{"formula": "InAuTm", "sg": "P-62m", "xc": "r2SCAN", "plasma frequency [eV]": 3.56, "rms electron group velocity at EF [×10⁵ m/s]": 6.02, "λ × ρ0 [×10⁻¹⁶ Ω m²]": 24.6, "lowest plasma frequency ωp [eV]": 1.83, "ħω_p (max) [eV]": 5.60, "ρλ product along the best axis [×10⁻¹⁶ Ω m²]": 10.7}